Simulation summary

Compound & Symmetry & System & Functional & Result \\
\hline
Zn$_{2}$HgS$_{2}$Te & Imm2 & silver on the mercury site (Ag$_\text{Hg}$), 1-in-5 replacement & DFT (PBEsol) & average DOS within approximately ±0.4 eV of the Fermi level 0.092 states/eV per atom \\
CrPdO$_{4}$(010) surface & Cmmm & 9.5 Å thick & r2SCAN meta-GGA & average nearest-neighbor distance 1.902 Å; film thickness t from the outermost nuclear positions 8.601 Å; shortest interatomic distance d$_{min}$ 1.824 Å \\
Zr$_{4}$Ti$_{3}$HfO$_{4}$ & P3m1 & - & MACE-MPA-0 (machine-learned potential) & ΔE$_{f}$ -1.79 eV/atom \\
beta-Nb2C & P-31m & Bi substituting for Nb, 1 in 18 & v2-sregTM & average DOS within approximately ±0.4 eV of the Fermi level 0.485 states/eV per atom \\